At the DFT (r2SCAN) level, CuAuO₂ (P6₃/mmc, no. 194) shows an atomic volume of 11.7 A^3/atom.